With r2SCAN+rVV10, we obtain for the band of the Al-O stretch of O bonded to Al and Mo (mixed with the Mo-O stretch of O bonded to Al and Mo; one mode per cell) at the reacting site after the step MoO2Cl2 → MoO2Cl* + Cl* on bare AlN(10-10) (0.9 nm² supercell) (remark: the product may have lower forms) a harm. freq. of 668 cm⁻¹.